* CoP2O6 (C2/c): r2SCAN+U elastic constant C11 88.1 GPa, elastic constant C12 42.3 GPa, elastic constant C13 46.8 GPa, elastic constant C22 145 GPa, elastic constant C23 67.1 GPa, elastic constant C33 107 GPa